cubic NaWO₃, (210) surface / DFT (r2SCAN) / surface energy σ: 1.43 J/m²
Hf3SnO8 [P1], (001) surface / DFT (r2SCAN) / surface energy σ: 1.49 J/m²
DyPdIn [P-62m], (20-21) surface / DFT (r2SCAN) / surface energy σ: 1.20 J/m²
Bi3 Nd1 Ti1 [Pbcm, no. 57], (010) surface / r2SCAN+rVV10 / surface energy σ: 0.78 J/m²
Mo1 O12 W4 [I4/mmm, no. 139], (100) surface / DFT (r2SCAN) / surface energy σ: 0.91 J/m²
Al2 Bi1 P1 [I4̄2d, no. 122], (211) surface / r2SCAN+rVV10 / surface energy σ: 0.87 J/m²
In7 Te1 [Fm3̄m, no. 225], (211) surface / r2SCAN+rVV10 / surface energy σ: 0.44 J/m²
Cr3 Si1 [Pm3̄n, no. 223], (100) surface, non-spin-polarized / DFT (PBEsol) / surface energy σ: 3.21 J/m²
Mn1 Ni2 [I4₁/amd, no. 141], (112) surface / DFT (r2SCAN) / surface energy σ: 2.31 J/m²
In1 Sn3 Te4 [P4/mmm, no. 123], (210) surface / DFT (r2SCAN) / surface energy σ: 0.25 J/m²
Cu1 In3 Sb2 Te2 [P4̄m2, no. 115], (001) surface / r2SCAN+rVV10 / surface energy σ: 0.37 J/m²
B6 Nb2 Ta3 [Cmmm, no. 65], (131) surface / DFT (r2SCAN) / surface energy σ: 2.94 J/m²
Ba1 Ga1 N7 O2 Si5 [P1, no. 1], (010) surface / DFT (r2SCAN) (remark: may be polar) / surface energy σ: 1.84 J/m²
Ca1 Pb1 Se2 [P4/mmm, no. 123], (100) surface / r2SCAN+rVV10 / surface energy σ: 0.62 J/m²
Fe4 Mn1 Ti1 [P3̄m1, no. 164], (101̄1) surface / DFT (r2SCAN) / surface energy σ: 2.11 J/m²
NiAuSn [Pnma], (100) surface, no spin / DFT (r2SCAN) / surface energy σ: 1.13 J/m²